Calculated properties

LAK ΔSCF on r2SCAN geometries predicts that an O atom (neighbours Ga at 1.85 Å (which has 4 O), Zn at 1.97 Å (5 O), In at 2.12 Å (5 O)) in amorphous InGaZnO4 (defect-free, quenched sample 3) (remark: not checked against measurements; a learned potential made the glass) has a core-electron binding energy shift ΔCEBE of O 1s from the O mean in the defect-free film of -0.01 eV.